First-principles data

With r²SCAN-D4/SMD//B3LYP-D4, we obtain for the SiH(OSiH<sub>3</sub>)<sub>2</sub>–OSiH<sub>3</sub> + F⁻ reaction in water (Si–O cleavage, cluster model of HSQ) (with 3 extra explicit water molecules and 1 M etchant, via an associative route) (remark: this method missed its lab check) a Gibbs energy of activation at 25 °C taken as the largest increase from the reactants or any preceding minimum of 61.3 kJ/mol and a log10 of the per-bond transition state theory rate in s⁻¹ at 25 °C in 1 M etchant of 2.0.
Calculations on the reaction Si(OH)<sub>3</sub>-OSiH<sub>3</sub> + CH3COOH (aq, Si-O cleavage, SiO<sub>2</sub> cluster model) (1 M etchant, 3 more waters treated explicitly, associative channel, distinct from the lowest-lying path found) with r²SCAN-D4/SMD//B3LYP-D4 (remark: this method missed its lab check) yield a Gibbs energy of activation at 25 °C taken as the largest increase from the reactants or any preceding minimum of 78.0 kJ/mol.